Relaxed structures from a DFT study of the aqueous cleavage of the Ge-Ge bond of Ge(GeH3)(OH)F-GeH3 (a cluster model of germanium) by HF2⁻; 3 further explicit waters

They can include metastable forms and fragments. Learned potentials proposed many of the starting structures.

The reactants' complex (3 F, 3 Ge, 14 H and 4 O atoms, charge -1, singlet), relaxed in B3LYP-D4 in a continuum of water:
24
pbc="F F F"
O 0.381 -1.332 -0.006
Ge 0.614 -0.166 -1.37
F -0.785 0.993 -1.085
Ge -0.033 -1.348 -3.408
Ge 2.617 1.206 -1.042
F 1.473 -0.559 2.289
F 0.016 0.988 3.135
O -2.241 -1.8 0.637
O -0.624 2.715 1.129
O -2.461 -0.187 2.933
H 0.816 -1.039 0.834
H -1.383 -2.042 -3.156
H -0.158 -0.327 -4.55
H 1.051 -2.387 -3.739
H 3.845 0.285 -1.121
H 2.67 2.258 -2.162
H 2.54 1.886 0.334
H 0.781 0.191 2.71
H -2.763 -1.423 -0.087
H -1.3 -1.65 0.371
H -0.696 2.134 0.35
H -0.384 2.108 1.863
H -2.396 -0.74 2.123
H -1.581 0.236 3.017

The products' complex (3 F, 3 Ge, 14 H and 4 O atoms, charge -1, singlet), relaxed in B3LYP-D4 in a continuum of water:
24
pbc="F F F"
O 1.269 0.645 0.482
Ge 1.29 -0.005 -1.204
F 2.957 0.149 -1.869
Ge -0.506 -0.927 -2.569
Ge -1.856 -1.211 1.396
F 0.976 1.771 -1.831
F 1.83 -1.745 -0.559
O -0.518 2.385 1.594
O -1.314 3.039 -1.028
O 2.044 -1.577 2.098
H 1.51 -0.041 1.142
H 0.081 -1.163 -3.972
H -0.984 -2.254 -1.964
H -1.651 0.093 -2.641
H -2.008 -0.245 0.212
H -1.404 -0.43 2.642
H -3.212 -1.884 1.685
H -0.816 -2.289 1.056
H -1.152 1.835 2.08
H 0.123 1.736 1.209
H -1.179 2.885 -0.068
H -0.53 2.603 -1.422
H 2.078 -1.879 1.163
H 2.972 -1.491 2.366

An intermediate (3 F, 3 Ge, 14 H and 4 O atoms, charge -1, singlet), relaxed in B3LYP-D4 in a continuum of water:
24
pbc="F F F"
O -0.349 -0.082 -1.672
Ge 0.229 -1.153 -0.281
F -1.672 -1.693 -0.083
Ge 0.26 -0.219 1.98
Ge 0.974 -3.378 -0.95
F 2.027 -0.411 -0.662
F -1.999 2.863 0.302
O -0.108 2.501 -1.102
O 2.337 2.132 0.029
O -3.277 0.379 0.671
H -1.294 -0.257 -1.811
H -0.669 -1.038 2.899
H -0.203 1.248 1.987
H 1.695 -0.282 2.545
H 1.597 -3.307 -2.36
H 2.052 -3.874 0.035
H -0.189 -4.39 -0.964
H -1.144 2.723 -0.293
H 0.758 2.51 -0.617
H -0.205 1.544 -1.381
H 2.336 2.164 0.998
H 2.296 1.167 -0.192
H -2.678 -0.349 0.394
H -2.772 1.203 0.528

An intermediate (3 F, 3 Ge, 14 H and 4 O atoms, charge -1, singlet), relaxed in B3LYP-D4 in a continuum of water:
24
pbc="F F F"
O 0.657 1.584 0.612
Ge 0.98 1.425 -1.13
F -0.503 2.141 -1.84
Ge 1.656 -0.666 -2.207
Ge 2.01 -1.245 1.864
F 2.066 2.802 -1.452
F -2.213 -1.757 -0.49
O -1.421 -1.049 1.662
O -2.961 0.849 -1.191
O -2.05 1.575 1.38
H -1.689 -0.089 1.684
H 0.556 -1.668 -1.854
H 1.728 -0.345 -3.703
H 3.014 -1.012 -1.595
H 2.352 -1.705 3.352
H 2.199 -2.682 1.201
H 3.475 -0.724 1.517
H 0.927 0.744 1.084
H -1.843 -1.481 0.44
H -0.428 -1.029 1.684
H -2.728 -0.094 -1.071
H -2.168 1.25 -1.591
H -2.497 1.42 0.517
H -1.12 1.758 1.126
